Simulation summary

1. TaNb (100) surface [P2₁/m, No. 11], 11.2-Å-thick slab: PBEsol average nearest-neighbor distance 2.720 Å, height difference between the highest and lowest nuclei in the film 9.762 Å, minimum atomic pair distance r_min 2.572 Å
2. CsAuBr₃ perovskite (100) surface [I4/mmm, No. 139], 7.9-Å-thick slab: PBE average nearest-neighbor distance 2.744 Å, height difference between the highest and lowest nuclei in the film 7.206 Å, minimum atomic pair distance r_min 2.426 Å
3. hcp Mn [P63/mmc], (0001) surface, 8.0 Å film: PBE (remark: doubtful) average nearest-neighbor distance 2.360 Å, height difference between the highest and lowest nuclei in the film 5.850 Å, minimum atomic pair distance r_min 2.360 Å
4. alpha-cristobalite SiO2 [P41212], (001) surface, 8.8 Å film: PBEsol average nearest-neighbor distance 1.591 Å, height difference between the highest and lowest nuclei in the film 7.851 Å, minimum atomic pair distance r_min 1.520 Å
5. Li [Im-3m], (110) surface, 4.9 Å film: PBEsol average nearest-neighbor distance 2.842 Å, height difference between the highest and lowest nuclei in the film 2.264 Å, minimum atomic pair distance r_min 2.842 Å
6. InTe (010) surface [C2/m, No. 12], 8.9-Å-thick slab: PBEsol average nearest-neighbor distance 2.828 Å, height difference between the highest and lowest nuclei in the film 9.836 Å, minimum atomic pair distance r_min 2.804 Å
7. Ga₃As₂Sb (112̄0) surface [P3m1, No. 156], 8.4-Å-thick slab: PBE average nearest-neighbor distance 2.515 Å, height difference between the highest and lowest nuclei in the film 7.276 Å, minimum atomic pair distance r_min 2.470 Å
8. BaAg₂HfO₄ (010) surface [C2/m, No. 12], 6.8-Å-thick slab: PBEsol average nearest-neighbor distance 2.063 Å, height difference between the highest and lowest nuclei in the film 5.587 Å, minimum atomic pair distance r_min 1.941 Å
9. Sb2SeTe2 [R3m], sheet, 3 layers: PBE+D3(BJ) average nearest-neighbor distance 2.948 Å, thickness d from the bottommost to the topmost atom 26.73 Å, mean interlayer spacing ⟨d⟩ 9.750 Å
10. LaLu3Te12, sheet: PBE average nearest-neighbor distance 3.097 Å, thickness d from the bottommost to the topmost atom 9.186 Å, lattice parameter a 6.131 Å, mean La–neighbor distance (9 nearest neighbors) 3.297 Å, mean Lu–neighbor distance (9 nearest neighbors) 3.248 Å
11. AgSb₂AlSe₅ [P3m1, No. 156], free-standing 2D crystal, number of layers: 1: rev-vdW-DF2 average nearest-neighbor distance 2.723 Å, thickness d from the bottommost to the topmost atom 13.23 Å, lattice parameter a 3.945 Å
12. orthorhombic NiGe (001) surface, 11.7-Å-thick slab: PBE average nearest-neighbor distance 2.361 Å, height difference between the highest and lowest nuclei in the film 10.52 Å, minimum atomic pair distance r_min 2.344 Å
13. NbVN2 [P3m1], (11-20) surface, 7.7 Å film: PBEsol average nearest-neighbor distance 1.893 Å, height difference between the highest and lowest nuclei in the film 6.427 Å, minimum atomic pair distance r_min 1.820 Å
14. CoPd, slab cut parallel to the (112̄0) plane, about 8 Å thick, with copper in place of the outermost palladium: PBEsol average nearest-neighbor distance 2.377 Å, thickness d from the bottommost to the topmost atom 6.458 Å, distance from a substituted site to the nearest host atom in the film 2.470 Å
15. In5P3As2 [R3m], (11-20) surface, 8.4 Å film: PBEsol average nearest-neighbor distance 2.544 Å, height difference between the highest and lowest nuclei in the film 7.099 Å, minimum atomic pair distance r_min 2.513 Å
16. NbS₂ [P6₃/mmc, No. 194], free-standing 2D crystal, 3 ML: PBE+D3(BJ) average nearest-neighbor distance 2.466 Å, thickness d from the bottommost to the topmost atom 14.75 Å, mean interlayer spacing ⟨d⟩ 5.802 Å